Computed values

gaseous TeMe⁻, anion of: methyltellurium | ωB97M-V//ωB97X-D3(BJ) | spin degeneracy of the electronic ground state 1
gaseous Sb(OEt)⁺, cation of: ethoxoantimony | ωB97M-V//ωB97X-D3(BJ) | spin degeneracy of the electronic ground state 2